ditantalum pentoxide [#65], (010) slab, 13.1 Å thick film by GGA-PBE => conduction band minimum below the vacuum level 4.64 eV [measured: Ta2O5 (phase not stated): electron affinity 3.3 eV]